* BaCuSn2Ge [I4mm]: HSE06 energy of formation -0.39 eV per atom
* MgPb2SnSe4 [C2/m], at 3 GPa: r2SCAN volume 25.4 Å³ per atom
* Mg2LiNi [P4/mmm]: LDA calculated band gap 0.00 eV
* Ta2Ti2CN3 [Pm], in the Ta2W2CN3 lattice: PBEsol+DMFT largest lasting moment of a d shell in the paramagnet 0.198 μB, largest instantaneous moment of a d shell 1.455 μB, mass enhancement of the quasiparticles 1.164
* SrScPt2Ga4 [Amm2]: WC density of states within about 0.2 eV of the Fermi level 0.516 states/eV per atom
* MgHg4STe4 [Imm2], [001] axis strained uniaxially by -2%: r2SCAN volume 32.7 Å³ per atom
* SrBaPCl [P3m1]: LDA lowest optical phonon at the zone centre (negative if imaginary) 78.25 cm⁻¹
* Ba3Sc2WO9 [P-3m1]: r2SCAN mean electron mass 0.83 electron masses
* SrMg4O5 [C2/m]: PBEsol mean electronic relative permittivity 3.534, long-wavelength refractive index (mean over directions) 1.880
* K2CuIrH6 [P-3m1], -0.5% (0001) biaxial strain: HSE06 lattice constant a 5.705 Å, lattice constant c 4.993 Å, density 4.012 g/cm³, mean distance to the nearest neighbour 1.953 Å, shortest distance from Ir to its first shell of neighbours 1.681 Å, longest distance from Ir to its first shell of neighbours 1.681 Å
* LiSePS [Pm]: HSE06 shear modulus (Hill average) 22.16 GPa, Young's modulus (Hill average) 53.77 GPa, Poisson's ratio (Hill average) 0.213, longitudinal speed of sound in a polycrystal 4.370 km/s, transverse speed of sound in a polycrystal 2.638 km/s, elastic Debye temperature 323.0 K
* low-cristobalite aluminum orthophosphate: r²SCAN+D3(BJ)-ATM highest zone-centre vibration of the computed cell 1218 cm⁻¹
* Be2Zn2TeSe3 [Pm], -2% (100) biaxial strain: r²SCAN+SOC volume 20.6 Å³ per atom
* Cd3ZnO4 [P-43m]: PBEsol (remark: without LO-TO splitting) top optical phonon 493 cm⁻¹
* Ba3MgO [Pm-3m], -1% (001) biaxial strain: LDA calculated band gap 0.00 eV
* ZnBiI [Cmcm]: HSE06+D3(BJ) calculated band gap 0.52 eV